DFT results

Compound	Space group	Method	Slope of ω(P) for the highest-energy phonon [cm-1/GPa]	Mode Grüneisen parameter γ(ω_max)	Minimum Grüneisen coefficient of vibrational modes with wavenumbers of at least 50 cm-1	Bulk modulus [GPa]
Al2Fe3B2	Cmmm	r2SCAN meta-GGA	4.7	0.89	0.78	169
MgSrGe	Pnma	r2SCAN meta-GGA	6.1	1.03	0.8	42
layered hexagonal MoMgN2	-	r2SCAN meta-GGA	3.4	1.13	1.05	264
ordered Ga0.125Al0.875N	Cm	r2SCAN meta-GGA	4.0	1.11	-0.18	209